DFT results

| Crystal | Symmetry | Case | Functional | Remark | Semilocal ionisation energy [eV] | Semilocal electron affinity [eV] |
|---|---|---|---|---|---|---|
| InCrNbO7 | P-3 | (0001) surface | r²SCAN+rVV10 | - | 9.27 | 6.97 |
| (001)-oriented LiMgCd2InS5 surface | Pm | - | r²SCAN+rVV10 | - | 6.77 | 4.98 |
| (001)-oriented BiVMoO7 surface | P-1 | - | r²SCAN+rVV10 | - | 8.83 | 6.90 |
| (10-14)-oriented NaLuTe2 surface | R-3m | - | r²SCAN+rVV10 | about 1.9 eV less on a face of like energy | 4.90 | 3.39 |
| (01-12)-oriented SrHf(BO3)2 surface | R-3 | against: GaN | r²SCAN | - | 7.64 | 1.76 |
| NiTiF8 | Pnma | (001) surface | r²SCAN+rVV10 | a learned potential puts a cut that couldn't be used 0.08 J/m² lower | 10.50 | 8.93 |
| (001)-oriented Li6Nb5WOF35 surface | P1 | - | r²SCAN+rVV10 | from the mean of two unlike faces | 10.15 | 5.68 |
| (010)-oriented Ni3(Se2O7)(SeO4)2 surface | Cmcm | - | r²SCAN+U+rVV10 | - | 9.02 | 6.07 |